Calculated properties

According to LAK on r2SCAN geometries, an O atom (bonded to 1 In, 1 Ga and 2 Zn; 2.93 Å from the defect) at an O vacancy holding one H (charge +1; as H on metal; the missing O was bonded to 2 In and 1 Zn; nearest metals In at 1.7 Å, In at 2.4 Å, Ga at 3.1 Å, Zn at 3.3 Å and In at 3.6 Å) in amorphous InGaZnO₄ with a low mass density of 4.75 g cm⁻³ (remark: such values missed their lab check; a learned potential made the glass) has a C_Q(¹⁷O) of 2.95 MHz.